Computed values

Mo1 N4 Na2 Si1 [I4̄], on the lattice of Na2GeMoN4 by GGA-PBEsol -> electron effective mass 1.59 electron masses
Al2 Cu1 Ir2 Mn1 Zr2 [P4̄m2], P-4m2 order with 33% unlike pairs by r²SCAN -> volume 15 Å³ per atom
Al1 Ba3 Sn2 Zn1 [Imm2] by GGA-PBEsol (remark: without LO-TO splitting) -> highest zone-center phonon 289 cm⁻¹
Ca1 O1 Ru2 S5 [Cm], +2% uniaxial strain along [100], other dimensions held by r²SCAN -> theoretical band gap 0.0 eV
ordered W₀.₆Mo₀.₄ [Fmmm], -0.75% uniaxial strain along [001] by LDA -> volume 15 Å³ per atom
C₁₀H₈As₃O₆Ta [C2] by rVV10 -> theoretical smallest direct gap 1.642 eV
O1 Ta6 [C2/m], at 9 GPa by r2SCAN+SOC -> theoretical band gap 0.0 eV
ordered Hf₀.₅Zr₀.₅O₂ [P4̄m2], +2.4% biaxial strain in the (001) plane, other dimensions held by GGA-PBEsol (remark: without LO-TO splitting) -> highest zone-center phonon 625 cm⁻¹